Simulation summary

At the DFT (r2SCAN) level, orthorhombic Cd3MgS3Te [Amm2, no. 38] shows a reflectance at 589 nm of 26.69 %, an optical constant n at 589 nm of 3.122, an Im(ñ) at 589 nm of 0.209, an optical constant n at 193 nm of 1.788 and an Im(ñ) at 193 nm of 2.026.

According to EAM (force field), CoPd4Ni2Au [P4mm] has an elastic stiffness constant C44 of 74.45 GPa, a Poisson's ratio (Voigt–Reuss–Hill average) of 0.371, a longitudinal acoustic velocity (polycrystalline average) of 4.428 km s⁻¹, a polycrystalline transverse sound velocity of 2.007 km s⁻¹ and an elastic-constant Debye temperature TD of 280.5 K.

According to SevenNet-l3i5 (machine-learned potential), orthorhombic Ir5Au [Cmmm, no. 65] has a bulk modulus of 259 GPa.

At the PET-OMAD-S (machine-learned potential) level, CsKNa2Hg4P4 [I4mm] (remark: without LO-TO splitting) shows a highest-frequency Γ mode without LO–TO splitting of 243 1/cm.

At the ωB97X level, C10H7As3 [P-1] shows a calculated band gap of 6.59 eV.

At the DFT (PBEsol) level, rhombohedral Sn3Ge12Si [R3m, no. 160] (+1.6% biaxial strain in the (0001) plane) shows an average in-plane stress (σxx + σyy)/2 (tensile > 0) of 2.104 GPa.

At the hybrid DFT (HSE06) level, monoclinic Co3CuSe4S4 [C2/m, no. 12] (remark: doubtful: it includes the strain energy of another functional's geometry) shows an enthalpy of formation of -0.21 eV/atom.

According to WC, orthorhombic BeZn3SeTe3 [Amm2, no. 38] has a calculated direct band gap of 1.097 eV.

According to hybrid DFT (HSE06), rhombohedral HgSc4P4Te [R3m, no. 160] has an enthalpy of formation of -1.07 eV/atom.

At the r²SCAN+SOC level, hexagonal Ru3GaGe2 [P6_3/mmc, no. 194] shows an electronic DOS in a window of about ±0.4 eV centered on the Fermi energy of 1.135 states/eV per atom.

According to DFT (PBEsol), RbKBrI [P4/mmm] (+1.6% biaxial strain in the (110) plane) (remark: without LO-TO splitting) has a highest-frequency Γ mode without LO–TO splitting of 117 1/cm.

At the rev-vdW-DF2 level, trigonal Ti5Ru3Ga2 [P3m1, no. 156] shows an electronic DOS in a window of about ±0.2 eV centered on the Fermi energy of 0.902 states/eV per atom.